First-principles data

At the HISS+SOC level, rock-salt HfN (Fm-3m) (+2.4% uniaxial strain along [111]) shows a density of states within about 0.2 eV of the Fermi level of 0.243 states/eV per atom, a mean Fermi velocity of 12.86 10⁵ m/s, an energy relative to the unstrained cell of 6.614 meV/atom and a uniaxial stress, positive in tension of 7.990 GPa.
According to MACE-MPA-0 (machine-learned potential), Ag$_{3}$In$_{2}$ (P$\bar{3}$m1, trigonal) has an elastic constant C44 of 13.98 GPa, a Poisson's ratio (Hill average) of 0.394, a longitudinal speed of sound in a polycrystal of 2.991 km/s, a transverse speed of sound in a polycrystal of 1.250 km/s and an elastic Debye temperature of 150.0 K.
According to PET-OMat-S (machine-learned potential), Li$_{2}$GeSiS$_{4}$ (Fmm2, orthorhombic) has a formation energy of -0.84 eV per atom.
According to DFT (LDA), ScGe (Cmcm, orthorhombic) ((001)-plane biaxial strain: +0.8%) has a density of states within about 0.2 eV of the Fermi level of 0.493 states/eV per atom, a mean Fermi velocity of 4.506 10⁵ m/s, an energy relative to the unstrained cell of 1.390 meV/atom and a mean in-plane stress, positive in tension of 1.673 GPa.
At the Stillinger-Weber (force field) level, HgZn$_{4}$S$_{2}$Te$_{3}$ (R3m, rhombohedral) shows a bulk modulus of 80 GPa.
According to DFT-r2SCAN, K$_{4}$H$_{2}$ClBr (P2/m, monoclinic) ((001)-plane biaxial strain: -3%) has a volume of 27.4 Å³ per atom.
According to PET-OMAD-S (machine-learned potential), BeCd2SeTe2 (P3m1) has a formation energy of -0.30 eV per atom.
At the r²SCAN+D3(BJ) level, LuAt3 (Cmcm) shows an electron effective mass of 0.56 electron masses.
According to DFT (LDA), CoGaSn (F$\bar{4}$3m, cubic) has an elastic constant C44 of 48.41 GPa, a Poisson's ratio (Hill average) of 0.337, a longitudinal speed of sound in a polycrystal of 4.850 km/s, a transverse speed of sound in a polycrystal of 2.407 km/s and an elastic Debye temperature of 317.6 K.
At the SCAN level, Sc$_{3}$SnTe$_{2}$ (Immm, orthorhombic) (remark: doubtful: it includes the strain energy of another functional's geometry) shows a formation energy of -1.10 eV per atom.
According to AM05, BeCd4Se2Te3 (Cm) has a theoretical smallest direct gap of 0.618 eV.
At the PBEsol0 level, MgCdO2 (R3m) (at 4 GPa) shows a theoretical smallest direct gap of 2.818 eV.